Calculated properties

| Crystal | Space group | Case | Functional | Magnetic moment per atom [μ_B/atom] |
|---|---|---|---|---|
| Ta4MoFe3 | I4/mmm | - | GAM | 0.41 |
| MoVS₂Se₂ | P6̄m2, hexagonal | - | r2SCAN+D3(BJ) | 0.16 |
| InNiGaF₆ | P312, trigonal | - | DFT (PBEsol) | 0.22 |
| SrMnCl4 | P2/m | on the lattice of CaMnCl4 | HSE06 hybrid DFT | 0.83 |